Calculated properties

Zr2Sr2Sb2OF2 (space group I4/mmm) / r2SCAN meta-GGA / average Bader volume of Sr 18.5 Å3 / average Bader volume of Zr 14.9 Å3 / average Bader volume of Sb 42.1 Å3 / average Bader volume of O 13.4 Å3 / average Bader volume of F 14.8 Å3
La2Ni4AgSb3 (space group P-4m2) / r2SCAN meta-GGA / average Bader volume of La 21.9 Å3 / average Bader volume of Ni 15.2 Å3 / average Bader volume of Ag 19.5 Å3 / average Bader volume of Sb 24.4 Å3
CsAgTeS3 (space group P21/c) / r2SCAN+rVV10 / average Bader volume of Cs 36.9 Å3 / average Bader volume of Ag 21.1 Å3 / average Bader volume of Te 23.4 Å3 / average Bader volume of S 30.6 Å3
NaPaPuS4 (sodium protactinium plutonium sulfide) (space group Imma) / r2SCAN+rVV10 / average Bader volume of Na 10.8 Å3 / average Bader volume of Pa 20.5 Å3 / average Bader volume of Pu 20.8 Å3 / average Bader volume of S 35.5 Å3
Ca2CuZn2Sb3 (calcium copper zinc antimonide) (space group P6_3/mmc) / r2SCAN+rVV10 / average Bader volume of Ca 14.6 Å3 / average Bader volume of Cu 18.7 Å3 / average Bader volume of Zn 17.4 Å3 / average Bader volume of Sb 37.2 Å3
Bi6O8F (space group R-3) / r2SCAN meta-GGA / average Bader volume of Bi 21.0 Å3 / average Bader volume of O 14.3 Å3 / average Bader volume of F 15.2 Å3
Zr-Cr-Zn compound Zr2CrZn16 (space group R3m) / r2SCAN meta-GGA / average Bader volume of Zr 16.8 Å3 / average Bader volume of Cr 13.4 Å3 / average Bader volume of Zn 14.7 Å3
SrMgInGe2 (space group I-4m2) / r2SCAN meta-GGA / average Bader volume of Sr 20.6 Å3 / average Bader volume of Mg 7.1 Å3 / average Bader volume of In 28.2 Å3 / average Bader volume of Ge 32.6 Å3
Ca4Bi2S (calcium bismuth sulfide) (space group I4/mmm) / r2SCAN+rVV10 / average Bader volume of Ca 15.9 Å3 / average Bader volume of Bi 63.9 Å3 / average Bader volume of S 28.9 Å3
Ca-Ni-Ga compound Ca2NiGa3 (space group Cm) / r2SCAN meta-GGA / average Bader volume of Ca 14.0 Å3 / average Bader volume of Ni 20.4 Å3 / average Bader volume of Ga 23.5 Å3
Ag2MnInS4 (silver manganese indium sulfide) (space group I-4) / r2SCAN meta-GGA / average Bader volume of Ag 21.7 Å3 / average Bader volume of Mn 13.2 Å3 / average Bader volume of In 18.8 Å3 / average Bader volume of S 27.3 Å3
Pd-Ag-Au compound Pd2Ag4Au5 (space group C2/m) / r2SCAN meta-GGA / average Bader volume of Pd 16.1 Å3 / average Bader volume of Ag 16.7 Å3 / average Bader volume of Au 18.4 Å3
Mn-Fe-Ga compound MnFe6Ga6 (space group Immm) / r2SCAN meta-GGA / average Bader volume of Mn 13.0 Å3 / average Bader volume of Fe 12.2 Å3 / average Bader volume of Ga 15.3 Å3
RbTiVBr6 (rubidium titanium vanadium bromide) (space group C2/c) / r2SCAN+U+rVV10 / average Bader volume of Rb 29.2 Å3 / average Bader volume of Ti 10.4 Å3 / average Bader volume of V 12.2 Å3 / average Bader volume of Br 37.7 Å3
Ca-Rh-Ga compound Ca3Rh4Ga2 (space group C2/m) / r2SCAN meta-GGA / average Bader volume of Ca 14.3 Å3 / average Bader volume of Rh 25.4 Å3 / average Bader volume of Ga 18.8 Å3
Sr2CaMoO6 (strontium calcium molybdenum oxide) (space group C2/m) / r2SCAN meta-GGA / average Bader volume of Sr 16.9 Å3 / average Bader volume of Ca 10.9 Å3 / average Bader volume of Mo 8.3 Å3 / average Bader volume of O 14.2 Å3
Hf-Pt-Cu-Zn compound Hf3Pt2CuZn3 (space group P-62m) / r2SCAN meta-GGA / average Bader volume of Hf 13.6 Å3 / average Bader volume of Pt 23.9 Å3 / average Bader volume of Cu 15.7 Å3 / average Bader volume of Zn 15.0 Å3
Sr-Ir-In compound Sr3Ir4In4 (space group I-43m) / r2SCAN meta-GGA / average Bader volume of Sr 20.9 Å3 / average Bader volume of Ir 25.6 Å3 / average Bader volume of In 26.5 Å3
SrPdPt3B (strontium palladium platinum boride) (space group P6/mmm) / r2SCAN meta-GGA / average Bader volume of Sr 16.9 Å3 / average Bader volume of Pd 18.3 Å3 / average Bader volume of Pt 19.6 Å3 / average Bader volume of B 6.3 Å3
Sc-Pd-Pt compound Sc5PdPt4 (space group P4/mmm) / r2SCAN meta-GGA / average Bader volume of Sc 10.2 Å3 / average Bader volume of Pd 24.3 Å3 / average Bader volume of Pt 25.5 Å3
CsRb2Pa3S8 (cesium rubidium protactinium sulfide) (space group Cm) / r2SCAN+rVV10 / average Bader volume of Cs 40.6 Å3 / average Bader volume of Rb 29.8 Å3 / average Bader volume of Pa 20.1 Å3 / average Bader volume of S 35.7 Å3
Ba-Pt-Ga-Sn compound Ba2Pt2GaSn3 (space group Cm) / r2SCAN meta-GGA / average Bader volume of Ba 28.2 Å3 / average Bader volume of Pt 26.7 Å3 / average Bader volume of Ga 20.7 Å3 / average Bader volume of Sn 27.4 Å3
Sc2CoRu5B2 (scandium cobalt ruthenium boride) (space group P4/mbm) / r2SCAN meta-GGA / average Bader volume of Sc 9.6 Å3 / average Bader volume of Co 11.5 Å3 / average Bader volume of Ru 16.5 Å3 / average Bader volume of B 7.7 Å3
Y2ScAgN (yttrium scandium silver nitride) (space group P4/mmm) / r2SCAN meta-GGA / average Bader volume of Y 16.8 Å3 / average Bader volume of Sc 13.5 Å3 / average Bader volume of Ag 39.3 Å3 / average Bader volume of N 15.5 Å3
Ag3CuCl4 (silver copper chloride) (space group I-42m) / r2SCAN+rVV10 / average Bader volume of Ag 19.8 Å3 / average Bader volume of Cu 14.1 Å3 / average Bader volume of Cl 23.0 Å3
ZrAsP (space group Pnma) / r2SCAN meta-GGA / average Bader volume of Zr 13.2 Å3 / average Bader volume of As 19.1 Å3 / average Bader volume of P 22.2 Å3
BaNiPuS3 (barium nickel plutonium sulfide) (space group Cmcm) / r2SCAN meta-GGA / average Bader volume of Ba 25.9 Å3 / average Bader volume of Ni 13.3 Å3 / average Bader volume of Pu 19.0 Å3 / average Bader volume of S 26.4 Å3
KFePt3O8 (potassium iron platinum oxide) (space group Cm) / r2SCAN meta-GGA / average Bader volume of K 18.6 Å3 / average Bader volume of Fe 7.8 Å3 / average Bader volume of Pt 12.7 Å3 / average Bader volume of O 11.6 Å3
In-Ga-Bi compound In8GaBi6 (space group R-3) / r2SCAN+rVV10 / average Bader volume of In 28.9 Å3 / average Bader volume of Ga 23.6 Å3 / average Bader volume of Bi 35.8 Å3
Ti2Rh5Si (titanium rhodium silicide) (space group Pbam) / r2SCAN meta-GGA / average Bader volume of Ti 8.8 Å3 / average Bader volume of Rh 16.2 Å3 / average Bader volume of Si 10.7 Å3
RaZr2F10 (radium zirconium fluoride) (space group C2/c) / r2SCAN meta-GGA / average Bader volume of Ra 28.2 Å3 / average Bader volume of Zr 9.7 Å3 / average Bader volume of F 15.3 Å3
In2Ga4Al (space group Cmmm) / r2SCAN meta-GGA / average Bader volume of In 24.8 Å3 / average Bader volume of Ga 19.2 Å3 / average Bader volume of Al 14.2 Å3